Calculated properties

Crystal, Space group, Theory, Shear modulus [GPa], Modulus of elasticity in tension [GPa], experiment
Sc3Pt2In3, Cmcm, r2SCAN, 26, 72, -
AgC3N4H2, Pna2_1, r2SCAN, 7, 19, -
Sr2SnO4, Imma, r2SCAN, 38, 102, -
Hf3ZnO, Cmcm, r2SCAN, 89, 226, -
anti-Th3P4-type La4Sb3, -, r2SCAN+rVV10, 30, 78, -
MgHf3N4, I4/mmm, r2SCAN, 189, 455, -
NaNbO2, P63/mmc, r2SCAN+rVV10, 116, 282, -
CuSbP2Se6, R-3, r2SCAN+rVV10, 14, 37, -
alpha-MoSi2, -, r2SCAN+rVV10, 199, 460, "shear modulus = 166.5 GPa (tetragonal, sample density 6.041 g/cm3, about 97% dense), Young's modulus = 407 GPa (ceramic, sintered)"
HfBi4, P4/mcc, r2SCAN+rVV10, 16, 41, -
ZnIn2SeS3, P2/m, r2SCAN+rVV10, 20, 52, -
NdCu3Fe4O12, Im-3, r2SCAN+U, 103, 266, -
SrMn3Al9, C2/m, r2SCAN, 62, 147, -
Sc6SbSe4, Cmcm, r2SCAN+rVV10, 39, 102, -
rammelsbergite (NiAs2), Pnnm, r2SCAN, 68, 172, -
CaNb3O6, Immm, r2SCAN+rVV10, 97, 248, -
Ba5Ta4O15, P-3m1, r2SCAN, 67, 171, -
TlZnAsO4, P2_1, r2SCAN, 17, 46, -
ScZr2Si2, P4/mbm, r2SCAN, 90, 217, -
GeS2, I-42d, r2SCAN, 16, 40, "GeS2 (amorphous): shear modulus = 6.06 GPa (glass, listed for glass transition range), Young's modulus = 20 GPa"
CdBe4Te5, I-4, r2SCAN+rVV10, 34, 84, -
CeFe2Al8, Pbam, r2SCAN, 79, 184, -
CsBr3, Pnma, r2SCAN, 3, 8, -
Zr5Ga2C3, R-3m, r2SCAN, 105, 253, -
WRh, Pmma, PBEsol, 164, 420, -
LaTlSn2, P4/mmm, r2SCAN+rVV10, 33, 84, -
Sc2GeSe4, C2/m, r2SCAN+rVV10, 31, 77, -
Bi2ScS4Cl, C2/m, r2SCAN+rVV10, 30, 75, -
BaAuBi, P-6m2, r2SCAN+rVV10, 23, 60, -
cubic perovskite SrTiO3, -, r2SCAN+rVV10, 125, 309, "shear modulus = 117 GPa (perovskite, isotropic aggregate value), Young's modulus = 267 GPa"
V3Mo3Si2, R32, r2SCAN, 139, 350, -
FeNi7, P4/mmm, r2SCAN, 104, 269, -